Task: estimate the r2SCAN+rVV10 result for TlBa8Ag7Te8F8 [I-4m2, No. 119].
Answer: mass per unit volume 6.64 g/cm^3, energy relative to competing phases 34 meV per atom and cohesive energy per atom 4.33 eV per atom

Q: What does DFT-r2SCAN give for Hf4CoAg [P4/mmm, No. 123]?
A: The mass per unit volume is 12.74 g/cm^3, the energy relative to competing phases is 22 meV per atom, the cohesive energy per atom is 5.68 eV per atom and the D(E_F) is 0.54 per eV per atom.

Q: What does DFT-r2SCAN give for MgZrN2 [P63/mmc, No. 194]?
A: The mass per unit volume is 5.25 g/cm^3, the energy relative to competing phases is 202 meV per atom and the cohesive energy per atom is 5.65 eV per atom.

Task: estimate the DFT-r2SCAN result for ZnGeAsP [I212121].
Answer: mass per unit volume 4.78 g/cm^3, energy relative to competing phases 7 meV per atom and cohesive energy per atom 3.15 eV per atom

Q: What does vdW-DF3-opt2 give for Sc2NCl2 [P-3m1]?
A: The mass per unit volume is 3.44 g/cm^3, the energy relative to competing phases is -50 meV per atom and the D(E_F) is 0.28 per eV per atom.

Q: What does DFT-r2SCAN give for LaRhZn [Pnma]?
A: The mass per unit volume is 8.25 g/cm^3, the energy relative to competing phases is -16 meV per atom, the cohesive energy per atom is 4.32 eV per atom and the D(E_F) is 0.52 per eV per atom.

Q: What does r2SCAN+rVV10 give for Cu2HgSnTe3S [Cm, No. 8]?
A: The mass per unit volume is 6.52 g/cm^3, the energy relative to competing phases is 36 meV per atom and the cohesive energy per atom is 3.06 eV per atom.

Q: What does r2SCAN+rVV10 give for RuAuSb6 [C2/m, No. 12]?
A: The mass per unit volume is 8.08 g/cm^3, the energy relative to competing phases is 19 meV per atom, the cohesive energy per atom is 3.52 eV per atom and the D(E_F) is 0.44 per eV per atom.

Q: What does DFT-r2SCAN give for CsCl-type HfRu?
A: The mass per unit volume is 13.77 g/cm^3, the energy relative to competing phases is -289 meV per atom, the cohesive energy per atom is 7.19 eV per atom and the D(E_F) is 0.17 per eV per atom.

Q: What does DFT-PBEsol give for La23PtAl72 [P-6m2, No. 187]?
A: The mass per unit volume is 4.32 g/cm^3, the energy relative to competing phases is 46 meV per atom and the D(E_F) is 0.40 per eV per atom.

Task: estimate the DFT-r2SCAN result for IrCu3 [Pnma].
Answer: mass per unit volume 12.87 g/cm^3, energy relative to competing phases 32 meV per atom, cohesive energy per atom 4.67 eV per atom and D(E_F) 0.41 per eV per atom

Q: What does DFT-r2SCAN give for Ti3In [P21/m, No. 11]?
A: The mass per unit volume is 5.86 g/cm^3, the cohesive energy per atom is 4.30 eV per atom and the D(E_F) is 0.589 per eV per atom.

Q: What does DFT-r2SCAN give for Sc3VO6 [R-3, No. 148]?
A: The mass per unit volume is 4.08 g/cm^3, the energy relative to competing phases is 9 meV per atom and the cohesive energy per atom is 6.91 eV per atom.

Q: What does DFT-r2SCAN give for double perovskite Ba2MgTeO6?
A: The mass per unit volume is 6.46 g/cm^3, the energy relative to competing phases is -75 meV per atom and the cohesive energy per atom is 5.03 eV per atom.

Task: estimate the DFT-r2SCAN result for Y8Sc23VO48 [P2].
Answer: mass per unit volume 4.23 g/cm^3, energy relative to competing phases 39 meV per atom and cohesive energy per atom 7.12 eV per atom

Task: estimate the r2SCAN+rVV10 result for ordered SnTe0.25Se0.75 [Pm, No. 6].
Answer: mass per unit volume 6.10 g/cm^3, energy relative to competing phases 14 meV per atom and cohesive energy per atom 3.47 eV per atom